Formula, Space group, measured, Theory, a [Å]
CoFe (equiatomic cobalt-iron), "Pm-3m, #221", "a = 2.85 Å (B2, 298 K)", r2SCAN, 2.836